When the aqueous reaction SiH(OH)2-NHSiH3 + H2PO4⁻ (Si–N scission, SiN_x cluster model) (3 additional explicit water molecules, 1 M etchant, associative mechanism) is calculated with ωB97M-V/C-PCM//B3LYP-D4 (remark: this method missed its lab check; no saddle was found, so a constrained structure stands in for it; in ωB97M-V/SMD it lies below a neighboring minimum, so is no barrier from that side), the Gibbs free energy of TS2 (Si–N bond cleavage) relative to the separated reactants at 25 °C is -7.8 kJ mol⁻¹.
We ran LC-ωPBE-D3(BJ)/SMD//B3LYP-D4 on Sn–O bond cleavage in Sn(OH)-OSnOH (a cluster model of SnO) by H2O2 in aqueous solution with the reagent's O–O bond left intact (3 additional explicit H₂O, etchant at 1 mol L⁻¹, path starting with binding of the new group at the metal center) (remark: this method missed its lab check; in ωB97M-V/SMD it lies below a neighboring minimum, so is no barrier from that side; includes the metal's uptake of water; the metal may hold too few waters; forms with a further bridge, which can be much lower, were left out) and found that its ΔG‡ of TS2 (Sn–O bond making with H transfer, 25 °C) measured from the separated reactants is -73.6 kJ mol⁻¹.
We ran ωB97M-V/SMD//B3LYP-D4 on the reaction Ge(GeH3)(OH)F-GeH3 + HF2⁻ (Ge-Ge cleavage, aqueous, Ge cluster model) (3 additional explicit water molecules, 1 M etchant, associative mechanism) (remark: this method missed its lab check; no saddle was found, so a constrained structure stands in for it) and found that its Gibbs energy change from the separated reactants to transition state 2 (Ge–Ge bond scission) at 25 °C is 121.0 kJ mol⁻¹.
We ran PBE0-D3(BJ)/SMD//B3LYP-D4 on the Si-O bond cleavage of Si(OH)2F-OH by aqueous HF together with HCl (associative mechanism, 3 additional explicit waters, preformed etchant complex at 1 mol/L) (remark: this method missed its lab check; in ωB97M-V/SMD it lies below a neighboring minimum, so is no barrier from that side) and found that its Gibbs free energy change from the isolated reactants to the second transition state (hydrogen transfer) at 25 °C is 23.8 kJ mol⁻¹.
We ran ωB97M-V/SMD//B3LYP-D4 on Si–Ge bond cleavage in Si(GeH3)(OH)F-GeH3 (a cluster model of SiGe) by HF2⁻ in aqueous solution (3 additional explicit water molecules, 1 M etchant, associative mechanism) (remark: this method missed its lab check; the vibrations don't confirm a saddle) and found that its Gibbs free energy of TS2 (Si–Ge bond cleavage) relative to the separated reactants at 25 °C is 35.1 kJ mol⁻¹.
We ran r2SCAN-D4/SMD//B3LYP-D4 on the aqueous cleavage of the Si-O bond of Si(OH)2F-OSi(OH)3 (a cluster model of SiO2) by HF2⁻ (4 further explicit waters, etchant at 1 mol/L, associative path) (remark: this method missed its lab check; the vibrations don't confirm a saddle) and found that its Gibbs free energy ΔG at 25 °C of the second transition state, in which the Si–O bond breaks and H is transferred, referenced to infinitely separated reactants is 20.3 kJ mol⁻¹.
We ran LC-ωPBE-D3(BJ)/SMD//B3LYP-D4 on the aqueous cleavage of the Si-C bond of Si(OH)3-CH3 (a cluster model of a low-k organosilicate) by acid hydrolysis with H3O⁺ (2 further explicit waters, etchant at 1 mol/L, dissociative path) (remark: this method missed its lab check; in ωB97M-V/SMD it lies below a neighboring minimum, so is no barrier from that side; probably too high, as the hydronium must stay beside the bond) and found that its Gibbs free energy change from the isolated reactants to the second transition state (hydrogen transfer) at 25 °C is 141.4 kJ mol⁻¹.
When H3PO4-mediated water attack that cleaves the Si–O bond of Si(CH3)F2-OSiH3 (a molecular model of a low-κ organosilicate) in aqueous solution (3 additional explicit water molecules, 1 M etchant, associative mechanism) is calculated with r2SCAN-D4/SMD//B3LYP-D4 (remark: this method missed its lab check; in ωB97M-V/SMD it lies below a neighboring minimum, so is no barrier from that side), the Gibbs free energy change from the isolated reactants to the second transition state (hydrogen transfer) at 25 °C is 48.6 kJ mol⁻¹.
When the oxidation of the Ge-Ge bond in the GeH2(OH)-GeH3 cluster (a model for germanium) by H2O2 in the presence of HF in aqueous medium (+3 explicit H2O, [preassociated etchant] = 1 M, stepwise oxidation) is calculated with ωB97M-V/SMD//B3LYP-D4 (remark: this method missed its lab check; probably too high, as this functional overestimates saddles with a long O-O bond), the Gibbs energy of the second transition state relative to the separated reactants (Ge-F forms, Ge-O forms, Ge-Ge breaks, O-O breaks and H transfer, 25 °C) is 124.2 kJ/mol.
We ran PBE0-D3(BJ)/SMD//B3LYP-D4 on In–O bond cleavage in In(OH)2(H2O)-OIn(OH)2(H2O) (In2O3 cluster model) by HO2⁻ in aqueous solution with the anion's O–O bond left intact (3 additional explicit H₂O, etchant at 1 mol L⁻¹, path starting with binding of the new group at the metal center) (remark: this method missed its lab check; in ωB97M-V/SMD it lies below a neighboring minimum, so is no barrier from that side; includes the metal's uptake of water; the metal may hold too few waters; forms with a further bridge, which can be much lower, were left out) and found that its Gibbs free energy change from the isolated reactants to the second transition state (hydrogen transfer) at 25 °C is -61.2 kJ mol⁻¹.
When the aqueous cleavage of the Si-Si bond of SiHF-Si on an edge of a ten-atom silicon cage capped with H, as on a (100) face (a cluster model of silicon), by F⁻ with NH4⁺ (associative mechanism, 3 additional explicit waters, preformed etchant complex at 1 mol/L) is calculated with ωB97M-V/SMD//B3LYP-D4 (remark: this method missed its lab check; no saddle was found, so a constrained structure stands in for it; in ωB97M-V/SMD it lies below a neighboring minimum, so is no barrier from that side), the Gibbs energy change from the separated reactants to transition state 2 (Si–Si bond scission) at 25 °C is 45.1 kJ mol⁻¹.
When the aqueous Si-N bond scission in Si(SiH3)3-NHSiH3, a silicon-rich nitride cluster, by the HF2⁻ anion (3 additional explicit water molecules, 1 M etchant, associative mechanism) is calculated with LC-ωPBE-D3(BJ)/SMD//B3LYP-D4 (remark: this method missed its lab check; no saddle was found, so a constrained structure stands in for it), the Gibbs free energy of TS2 (Si–N bond cleavage) relative to the separated reactants at 25 °C is 14.6 kJ mol⁻¹.
We ran r2SCAN-D4/SMD//B3LYP-D4 on the aqueous cleavage of the Si-O bond of Si(OSiH3)2(O⁻)-OSiH3 (a cluster model of SiO2 in an alkali) by F⁻ (3 additional explicit water molecules, 1 M etchant, associative mechanism) (remark: this method missed its lab check; a structure keeps a stray imaginary mode; continuum solvation is poor at so high a charge) and found that its Gibbs energy of the second transition state relative to the separated reactants, Si–O forms and Si–O breaks, 25 °C is 68.1 kJ mol⁻¹.
We ran r2SCAN-D4/SMD//B3LYP-D4 on Si-N bond scission by aqueous H3PO4 in Si(NH2)2(OH)-NHSiH3 (a model cluster for Si3N4) (without additional explicit water molecules, etchant 1 mol L⁻¹, associative route) (remark: this method missed its lab check; the vibrations don't confirm a saddle) and found that its Gibbs free energy change from the isolated reactants to the second transition state (hydrogen transfer) at 25 °C is -41.4 kJ mol⁻¹.
We ran PBE0-D3(BJ)/SMD//B3LYP-D4 on the aqueous cleavage of the Si-Ge bond of SiH2-Ge on an edge of a ten-atom cage cut from silicon and capped with H, as on a (100) face, with Si elsewhere (a cluster model of SiGe) by HF (3 additional explicit water molecules, 1 M etchant, associative mechanism) (remark: this method missed its lab check; no saddle was found, so a constrained structure stands in for it) and found that its Gibbs free energy of TS2 (Si–Ge bond cleavage) relative to the separated reactants at 25 °C is 102.6 kJ mol⁻¹.
When F⁻-induced rupture of the Si–Si bond in the model silicon cluster Si(SiH3)2F-SiH3 in water with NH4⁺ present (associative mechanism, 3 additional explicit waters, preformed etchant complex at 1 mol/L) is calculated with LC-ωPBE-D3(BJ)/SMD//B3LYP-D4 (remark: this method missed its lab check; no saddle was found, so a constrained structure stands in for it), the Gibbs energy change from the separated reactants to transition state 2 (Si–Si bond scission) at 25 °C is 94.5 kJ mol⁻¹.
We ran r2SCAN-D4/SMD//B3LYP-D4 on the aqueous cleavage of the Si-O bond of Si((CH2)3NH2)(OH)2-OSiH3 (a cluster model of a low-k film or a silane's monolayer) by acid hydrolysis with H3O⁺ (3 additional explicit water molecules, 1 M etchant, associative mechanism) (remark: this method missed its lab check; in ωB97M-V/SMD it lies below a neighboring minimum, so is no barrier from that side) and found that its Gibbs free energy change from the isolated reactants to the second transition state (hydrogen transfer) at 25 °C is 50.1 kJ mol⁻¹ and its TS3 free energy vs. free reactants (H transfer with Si-O bond rupture, 25 °C) is 45.1 kJ mol⁻¹.
When the aqueous cleavage of the Sn-O bond of Sn(OH)F2-OSn(OH)3 (a cluster model of SnO2) by H2O2 (keeping its O-O bond) (3 further explicit waters, etchant at 1 mol/L, a path on which the metal first binds the new group) is calculated with LC-ωPBE-D3(BJ)/SMD//B3LYP-D4 (remark: this method missed its lab check; no saddle was found, so a constrained structure stands in for it; includes the metal's uptake of water; the metal may hold too few waters; forms with a further bridge, which can be much lower, were left out), the Gibbs free energy ΔG at 25 °C of the second transition state, in which the Sn–O bond breaks and H is transferred, referenced to infinitely separated reactants is -71.9 kJ mol⁻¹.
When the aqueous cleavage of the Si-O bond of Si(OH)3-OAs(OH)2 (a cluster model of arsenic-doped oxide) by HF with HCl (3 further explicit waters, etchant at 1 mol/L, its parts already together, associative path) is calculated with ωB97M-V/C-PCM//B3LYP-D4 (remark: this method missed its lab check; in ωB97M-V/SMD it lies below a neighboring minimum, so is no barrier from that side), the Gibbs free energy change from the isolated reactants to the second transition state (hydrogen transfer) at 25 °C is 27.0 kJ mol⁻¹ and the ΔG‡ for H transfer via TS3 measured from the separated reactants at 25 °C is 28.5 kJ mol⁻¹.
We ran DLPNO-CCSD(T)/CBS//B3LYP-D4 plus ωB97M-V/SMD solvation on acid hydrolysis of the B-O bond in B(OH)2-OSi(OH)3 (a borosilicate glass cluster model) with H3O⁺ in aqueous solution (2 additional explicit water molecules, 1 M etchant, associative mechanism) (remark: this method missed its lab check; in ωB97M-V/SMD it lies below a neighboring minimum, so is no barrier from that side; a structure keeps a stray imaginary mode; probably too high, as the hydronium must stay beside the bond) and found that its Gibbs free energy change from the isolated reactants to the second transition state (hydrogen transfer) at 25 °C is 66.5 kJ mol⁻¹.
We ran r2SCAN-D4/SMD//B3LYP-D4 on the aqueous-phase hydrolysis of the Ge-O linkage by H3O⁺ in the Ge(OH)3-OGe(OH)3 cluster representing GeO2 (4 additional explicit water molecules, 1 M etchant, associative mechanism) (remark: this method missed its lab check; in ωB97M-V/SMD it lies below a neighboring minimum, so is no barrier from that side; probably too high, as the hydronium must stay beside the bond) and found that its Gibbs free energy change from the isolated reactants to the second transition state (hydrogen transfer) at 25 °C is 25.4 kJ mol⁻¹ and its ΔG‡ for H transfer via TS3 measured from the separated reactants at 25 °C is 24.0 kJ mol⁻¹.
We ran LC-ωPBE-D3(BJ)/SMD//B3LYP-D4 on the aqueous cleavage of the Ti-N bond of Ti(NH2)3-NHTi(NH2)3 (a cluster model of a nitrogen-rich nitride of Ti) by H2O2 (keeping its O-O bond) (3 additional explicit H₂O, etchant at 1 mol L⁻¹, path starting with binding of the new group at the metal center) (remark: this method missed its lab check; includes the metal's uptake of water; the metal may hold too few waters; forms with a further bridge, which can be much lower, were left out) and found that its Gibbs free energy change from the isolated reactants to the second transition state (hydrogen transfer) at 25 °C is -413.2 kJ mol⁻¹, its relative Gibbs energy of the third transition state (Ti-O bond formation, 25 °C, separated reactants = 0) is -425.8 kJ mol⁻¹ and its Gibbs energy ΔG at 25 °C of the third intermediate referenced to the separated reactants (uncleaved bond, new ligand other than water at the metal centre) is -501.3 kJ mol⁻¹.
We ran r2SCAN-D4/SMD//B3LYP-D4 on aqueous-phase Si-N cleavage by HF + HCl in Si(NHSiH3)(NH2)2-NH2 (SiN cluster model) (associative mechanism, 3 additional explicit waters, preformed etchant complex at 1 mol/L) (remark: this method missed its lab check; in ωB97M-V/SMD it lies below a neighboring minimum, so is no barrier from that side) and found that its ΔG‡ of TS2 (2 H transfers) measured from the separated reactants at 25 °C is -62.0 kJ mol⁻¹.
When Si-Cl bond scission by HF in the halogen-etched Si model cluster Si(SiH3)3-Cl in water (3 additional explicit water molecules, 1 M etchant, associative mechanism) is calculated with r2SCAN-D4/SMD//B3LYP-D4 (remark: this method missed its lab check; no saddle was found, so a constrained structure stands in for it), the Gibbs free energy of TS2 (Si–Cl bond cleavage) relative to the separated reactants at 25 °C is 16.6 kJ mol⁻¹.
When the reaction Sn(OH)3-OSn(OH)2CH3 + H3PO4 (aqueous Sn–O cleavage, tin-oxo resist cluster model) (3 additional explicit H₂O, etchant at 1 mol L⁻¹, path starting with binding of the new group at the metal center) is calculated with PBE0-D3(BJ)/SMD//B3LYP-D4 (remark: this method missed its lab check; no saddle was found, so a constrained structure stands in for it; includes the metal's uptake of water; the metal may hold too few waters; forms with a further bridge, which can be much lower, were left out), the Gibbs free energy of TS2 (Sn–O bond cleavage) relative to the separated reactants at 25 °C is -41.3 kJ mol⁻¹.
We ran PBE0-D3(BJ)/SMD//B3LYP-D4 on the reaction of H3PO4 with the tin silicate model compound SnF3-OSi(OH)3 to break the Sn–O bond under aqueous conditions (3 additional explicit H₂O, etchant at 1 mol L⁻¹, path starting with binding of the new group at the metal center) (remark: this method missed its lab check; in ωB97M-V/SMD it lies below a neighboring minimum, so is no barrier from that side; includes the metal's uptake of water; the metal may hold too few waters; forms with a further bridge, which can be much lower, were left out) and found that its Gibbs free energy change from the isolated reactants to the second transition state (hydrogen transfer) at 25 °C is -116.1 kJ mol⁻¹.
When the aqueous oxidation of the Si-C bond of Si(OH)2F-CH3 (a cluster model of a low-k organosilicate) by H2O2 (3 further explicit waters, etchant at 1 mol/L, multistep oxidation) is calculated with ωB97M-V/C-PCM//B3LYP-D4 (remark: this method missed its lab check; probably too high, as this functional overestimates saddles with a long O-O bond), the Gibbs energy of the second transition state relative to the separated reactants (C-O forms, Si-C breaks and O-O breaks, 25 °C) is 157.3 kJ/mol.
When the aqueous cleavage of the Ge-O bond of GeH2(GeH3)-OH (a cluster model of germanium) by F⁻ (3 additional explicit water molecules, 1 M etchant, associative mechanism) is calculated with PBE0-D3(BJ)/SMD//B3LYP-D4 (remark: this method missed its lab check; no saddle was found, so a constrained structure stands in for it; in ωB97M-V/SMD it lies below a neighboring minimum, so is no barrier from that side), the Gibbs free energy of TS2 (Ge–O bond cleavage) relative to the separated reactants at 25 °C is 79.9 kJ mol⁻¹.
When the aqueous cleavage of the Ge-Si bond of Ge(OH)2-Si on an edge of a ten-atom cage cut from silicon and capped with H, as on a (100) face, with Si elsewhere (a cluster model of SiGe) by OH⁻ (3 additional explicit water molecules, 1 M etchant, associative mechanism) is calculated with PBE0-D3(BJ)/SMD//B3LYP-D4 (remark: this method missed its lab check; no saddle was found, so a constrained structure stands in for it), the Gibbs free energy of TS2 (Ge–Si bond cleavage) relative to the separated reactants at 25 °C is 55.8 kJ mol⁻¹.
When the aqueous Ge(OH)3-OGe(OH)3 + HF reaction (Ge–O cleavage, GeO2 cluster model) (2 additional explicit water molecules, 1 M etchant, associative mechanism) is calculated with LC-ωPBE-D3(BJ)/SMD//B3LYP-D4 (remark: this method missed its lab check; in ωB97M-V/SMD it lies below a neighboring minimum, so is no barrier from that side), the Gibbs free energy change from the isolated reactants to the second transition state (hydrogen transfer) at 25 °C is 24.0 kJ mol⁻¹.
When Si–O bond cleavage in SiF3-OSiH3 (a cluster model of SiO2) by H2F3⁻ in aqueous solution (3 additional explicit water molecules, 1 M etchant, associative mechanism) is calculated with ωB97M-V/C-PCM//B3LYP-D4 (remark: this method missed its lab check), the relative free energy ΔG of transition state 2 (Si–F bond making accompanied by 4 H transfers) at 25 °C with the separated reactants taken as zero is 17.8 kJ mol⁻¹, the relative Gibbs energy of the adduct INT2 (25 °C, separated reactants as zero) is -30.0 kJ mol⁻¹ and the Gibbs free energy change from the isolated reactants to transition state 3 (silicon–oxygen bond scission) at 25 °C is -7.9 kJ mol⁻¹.
When Sn–O bond cleavage in Sn(OH)3-OSn(OH)3 (a cluster model of SnO2) by H2PO4⁻ in aqueous solution (3 additional explicit H₂O, etchant at 1 mol L⁻¹, path starting with binding of the new group at the metal center) is calculated with r2SCAN-D4/SMD//B3LYP-D4 (remark: this method missed its lab check; no saddle was found, so a constrained structure stands in for it; includes the metal's uptake of water; the metal may hold too few waters; forms with a further bridge, which can be much lower, were left out), the Gibbs free energy of TS2 (Sn–O bond cleavage) relative to the separated reactants at 25 °C is -96.8 kJ mol⁻¹.